- Cs4SrCl6 in R-3c: r2SCAN+rVV10 ΔE_f -2.50 eV/atom
- RbCuF3 in Pbam, #55: DFT-r2SCAN ΔE_f -2.35 eV/atom
- Sr3Co2O8 in R-3m, #166: r2SCAN+U ΔE_f -1.86 eV/atom
- SrMn2OF4 in I41/a, #88: r2SCAN+U ΔE_f -3.08 eV/atom